Compound	Space group	Method	Result
SrSn2Se4	Cmcm, orthorhombic	r²SCAN+rVV10	density of states at the Fermi level with spin-orbit coupling 0.23 per eV per atom
K2ThP2	P-3m1, trigonal	r²SCAN + SOC	spin splitting ΔEVB 0.00 meV; linear-in-k valence-band spin-splitting parameter 0.00 eV Å; spin-splitting energy ΔE (CB) 0.00 meV; conduction-band spin-splitting coefficient α 0.00 eV Å
(O2)PdF5	P1, triclinic	r²SCAN+rVV10	modulus of elasticity in shear 15.4 GPa; E 39.0 GPa; Poisson's coefficient ν 0.27; ρ 3.83 g/cc; bulk modulus 24.4 GPa; universal anisotropy index A^U 4.0
TiTe2	P6_3mc, hexagonal	r²SCAN+rVV10	average Bader volume of Ti 10.9 Å3; average Bader volume of Te 36.3 Å3
Ca2Rh2As	Fdd2	r²SCAN	electric field gradient Vzz at As -7.44 ×10²¹ V/m²; ηQ(As) 0.57; As quadrupolar coupling constant CQ (absolute value) 55.9 MHz; highest NQR transition frequency for As 29.5 MHz
Sr3YZn4	P4/mmm, tetragonal	r²SCAN	reflectivity for light of wavelength 450 nm 56 %; reflectivity for light of wavelength 550 nm 53 %; reflectivity for light of wavelength 633 nm 56 %; reflectivity for light of wavelength 650 nm 57 %
Mg4Pt2AlGe	P-6m2, hexagonal	r²SCAN	σ_abs/V for a small spherical nanoparticle in water at λ = 400–700 nm 16 μm²/μm³; σ_abs/V for a small spherical nanoparticle in water at λ = 700–1350 nm 4.9 μm²/μm³
ZrNiPt2	I4/mmm, tetragonal	r²SCAN	volume 15.3 Å³ per atom